GGA-PBEsol gives AgRh (P4/mmm) (remark: doubtful: the cell and its end members may not have kept one structure) a mixing energy relative to Rh and Ag in the Fm-3m structure of 356.2 meV per atom.